Simulation summary

dangling O bond (O bonded to only one Si) near the amorphous SiO2/single-layer MoS2 interface, 0.5 Å into the amorphous SiO2 from interface 1; HISS (remark: one site in one model; shallow levels aren't counted; includes a wider rearrangement of the stack); stable charge with the Fermi level at the VBM of monolayer MoS2: 1 e; stable charge with the Fermi level at the CBM of monolayer MoS2: -1 e